Simulation summary

the reactant complex of the gas-phase protolysis ScClF2 + HF → ScF3 + HCl (singlet) was studied in r2SCAN-D4//ωB97X-D3(BJ) (remark: not checked against measurements), where its relative enthalpy ΔH at 298 K (isolated reactants taken as zero) equals -83.7 kJ/mol. Within r2SCAN-D4//ωB97X-D3(BJ), the entrance-channel complex of the gas-phase MoO(OH)Cl$_3$ + H$_2$O → MoO(OH)$_2$Cl$_2$ + HCl protolysis (singlet) (remark: not checked against measurements) is found to have a relative enthalpy ΔH at 298 K (isolated reactants taken as zero) of -61.5 kJ/mol. Within ωB97M-V//ωB97X-D3(BJ), the RuClF4···Al(CH3)2F product complex formed by gas-phase ligand exchange between RuF5 and Al(CH3)2Cl (2S + 1 = 4) (remark: not checked against measurements) is found to have a relative enthalpy ΔH at 298 K (isolated reactants taken as zero) of -245.3 kJ/mol. the product complex of the gas-phase abstraction Ti(N(CH3)2)2Cl2 + NH2 → Ti(CH3NCH2)(N(CH3)2)Cl2 + NH3 (doublet) was studied in ωB97M-V//ωB97X-D3(BJ) (remark: not checked against measurements), where its relative enthalpy ΔH at 298 K (isolated reactants taken as zero) equals -186.5 kJ/mol.